Computed values

According to phonons alone in r²SCAN, at 300 K, PdP$_{3}$ (Im$\bar{3}$) has an electron MFP at 300 K (r²SCAN, incl. SOC correction if any) of 3.3 nm and an electron-phonon resistivity ρ$_{e}$-ph at T = 300 K of 92.11 μΩ cm.
According to Meep, on r²SCAN+rVV10 with the gap of HSE06, half-Heusler TiNiSn has a wire-grid polarisation extinction ratio for 193 nm light of 23.2 dB and a TM transmittance of the wire-grid polarizer at 193 nm of 31 %.